| Compound | System | Method | Remark | Ga 2p XPS binding energy shift vs. the mean over Ga atoms in the defect-free film [eV] |
|---|---|---|---|---|
| InGaZnO4 with an amorphous structure | Ga atom (with a share of the trapped electrons; neighbours O at 1.88, 1.90, 2.05 and 2.16 Å; nearest metal Zn at 2.91 Å; 1.86 Å from the defect) at an O vacancy (charge 0; the missing O was bonded to 1 In, 1 Ga and 1 Zn; nearest metals Zn at 1.6 Å, Ga at 1.9 Å, In at 1.9 Å, Ga at 2.6 Å and Ga at 3.0 Å) | LAK ΔSCF on r2SCAN geometries | not checked against measurements; a learned potential made the glass | -0.53 |